First-principles data

- Ga dangling bond (backed by three N) with Si in place of the Ga near the interface of Al2SiO5 on GaN(0001), 0.8 Å deep in GaN, interface 1, Ga-face (0001) GaN/Al2SiO5: HSE06 (remark: one site in one model; this method missed its lab check) trap energy E_T − E_V for the +2/+1 transition, with respect to the GaN valence band 1.87 eV, trap energy E_T − E_V for the +1/0 transition, with respect to the GaN valence band 2.66 eV
- O vacancy with one H inside, in amorphous InWO (cation ratio In:W = 14:1), charge 0, H coordinated by W at 1.88 Å and In at 2.10 Å, nearest-neighbour O of H at 2.28 Å: r2SCAN (remark: a learned potential made the glass) Bader charge of H -0.39 e
- reaction H2O* + O* → 2 OH* on Ni-terminated δ-Ni2Si(100) (axes b < a < c): harmonic transition-state theory on r²SCAN+rVV10//rev-vdW-DF2 (remark: the same calculation in rev-vdW-DF2 missed its lab check on barriers) 200 °C forward rate constant per site at unit coverages, log10(k/s⁻¹) 7.6, 300 °C forward rate constant per site at unit coverages, log10(k/s⁻¹) 8.2, 400 °C forward rate constant per site at unit coverages, log10(k/s⁻¹) 8.7, log₁₀(k_−1/s⁻¹), reverse step, per site with θ = 1 for each reacting adsorbate, T = 300 °C 5.8
- amorphous In-Ga-Zn-O (In:Ga:Zn = 5:1:6), Zn atom (bonded to 5 O at 2.02 to 2.12 Å), pristine, quenched model 3: r2SCAN (remark: such values missed their lab check; a learned potential made the glass) electric quadrupole interaction constant C_Q(⁶⁷Zn) 11.8 MHz, quadrupolar asymmetry parameter η_Q 0.65
- the gas-phase reaction Mo(C6H6)2 → Mo(C6H6) + C6H6: a collision-limit estimate on PBE0-D3(BJ) with Lindemann falloff (remark: not checked against measurements) common logarithm of an upper bound to k in s⁻¹ at 300 °C, N2 bath gas at 100 Pa -12.0
- gaseous HfEt⁺, singlet, rearranged, cation of: ethylhafnium: ωB97X-D3(BJ) zero-point vibrational energy 1.702 eV, smallest harmonic wavenumber 101 1/cm, maximum harmonic vibrational wavenumber 3184 1/cm
- gaseous CFCl2I, name: dichlorofluoroiodomethane: CCSD(T)//ωB97X-D3(BJ) IE_v 10.04 eV, adiabatic ionisation energy 9.95 eV
- reactant complex of the gas-phase oxidative addition MoCp(CO)(NO) + CH3CH2I → Mo(C2H5)CpI(CO)(NO), singlet state: ωB97M-V//ωB97X-D3(BJ) (ωB97X-V for some structures) (remark: not checked against measurements) relative enthalpy ΔH at 298 K (isolated reactants taken as zero) -118.7 kJ mol⁻¹
- GeSi3 [P-4m2], Na on Si's site, an ordered alloy, on the 2g site with 2 Si + 2 Ge neighbours at a mean 2.38 Å: HSE06 (remark: this method missed its lab check on levels) zero-phonon line energy E_ZPL for capture of an electron by the defect with charge +1 0.70 eV, lattice relaxation energy for electron capture by the +1 charge state 0.17 eV, average phonon energy ⟨ħω⟩ for electron trapping at a defect of charge +1 24 meV, lower bound on the Huang–Rhys factor S for electron capture in charge state +1 7.2, classical barrier height E_b for radiationless electron capture at defect charge +1 0.40 eV, PL band maximum ħω_max for radiative capture of a CBM electron in charge state +1 0.53 eV
- (101)-oriented alpha-cristobalite SiO2 with 4.9 Q3 Si-OH surface sites per nm², band of the bend of OH bonded to Hf and Si (mixed with the bend of OH bonded to Si; motion of the slab's own bonds; 2 modes per cell) at the reacting site after the step Hf-O-H* + SiH3(NiPr2) → Hf-O-SiH3* + HNiPr2 (earlier: HfCl4 binds at O-H and loses Cl as HCl, then H2O replaces the grafted group's Cl with OH, releasing HCl (three times)), 1.6 nm² surface cell: PBEsol (remark: not checked against measurements; the product may have lower forms; rough, from few k-points) I_IR per cell (in-plane, x + y) 350 km/mol
- the aqueous cleavage of the Si-N bond of Si(NHSiH3)2F-NHSiH3 (a cluster model of silicon nitride) by water (helped by NH4⁺), 3 further explicit waters, etchant at 1 mol/L, associative path: LC-ωPBE-D3(BJ)/SMD//B3LYP-D4 (remark: this method missed its lab check; in ωB97M-V/SMD it lies below a neighboring minimum, so is no barrier from that side) Gibbs free energy change from the isolated reactants to the second transition state (hydrogen transfer) at 25 °C 65.9 kJ mol⁻¹, Gibbs free energy of TS3 (2 H transfers) relative to the separated reactants at 25 °C 58.1 kJ mol⁻¹
- ordered Hf0.5Zr0.5O2 [Pc], Y dopant on a Hf site, spin magnetic moments of 2 and 1 μB in charge states +1 and 0, respectively, metastable in charge state 0: HSE06 + one-dimensional multiphonon theory (remark: the same atoms are lower as another defect; the host also self-traps holes; from an extrapolated curve; near or past the s-wave limit, so it only shows fast capture; such values missed their lab check badly, and real capture can be far faster) σ_p(T = 300 K) for direct multiphonon capture of a hole at a defect of charge 0 5.9e-15 cm², σ_p(T = 150 K) for direct multiphonon capture of a hole at a defect of charge 0 4.5e-15 cm², σ_p(T = 450 K) for direct multiphonon capture of a hole at a defect of charge 0 7e-15 cm², C_p (300 K, direct multiphonon capture, defect charge q = 0 before capture) 4.4e-08 cm³/s, E_a(σ_p) near 300 K, q = 0 before capture 0.01 eV
- *CH2NH → *CH2N + *H on the Ni/Si-terminated NiSi(111) facet: harmonic transition-state theory on RPBE//rev-vdW-DF2 log10 of the rate constant of the forward reaction in s⁻¹ at 200 °C -0.8, log10 of the rate constant of the forward reaction in s⁻¹ at 300 °C 1.7, log10 of the rate constant of the forward reaction in s⁻¹ at 400 °C 3.5, log₁₀(k_−1/s⁻¹), reverse step, per site with θ = 1 for each reacting adsorbate, T = 300 °C 0.2, reactive sticking coefficient at 300 °C (log10) -2.3
- reaction TiCpCl* → Ti(Cp)* + Cl* on Si-terminated TiSi(210) (axes b < c < a): r²SCAN+rVV10//rev-vdW-DF2 (remark: this method puts whole depositions too far uphill) reaction energy with each species adsorbed separately 0.90 eV
- amorphous Al2O3 with 7.2 OH per nm², reaction [C6H6N]* + Ru(tmm)(CO)3 → [C6H6N]Ru(tmm)(CO)2* + CO (Ru(tmm)(CO)3 = tricarbonyl(trimethylenemethane)ruthenium) at a full inhibitor layer of aniline (bound by aniline + OH* → C6H6N* + H2O; 4.5 per nm²), 1.11 nm² cell, gas at 10 Pa: transition-state theory on rev-vdW-DF2//r²SCAN+rVV10 (remark: not checked against measurements; from a constrained structure, not a true saddle; one patch of a glass that a learned potential made; the final products' energy is unknown; the slab has a lower form; with estimated vibrations) common logarithm of the net per-site reaction rate in s⁻¹ at 150 °C, competition from other reactions ignored -83.1, common logarithm of the net per-site reaction rate in s⁻¹ at 250 °C, competition from other reactions ignored -67.6, common logarithm of the net per-site reaction rate in s⁻¹ at 350 °C, competition from other reactions ignored -57.0
- the aqueous cleavage of the Si-O bond of Si(OH)-O at a corner of the cage Si4O6, whose other corners bear H (a cluster model of SiO2) by OH⁻, 3 further explicit waters, etchant at 1 mol/L, associative path: r²SCAN-D4/SMD//B3LYP-D4 (remark: this method missed its lab check) ΔG‡ at 25 °C (maximum rise in G from the reactants or any prior minimum) 60.2 kJ mol⁻¹, common logarithm of the transition-state theory (TST) rate per bond per second in 1 molar etchant at 25 °C 2.3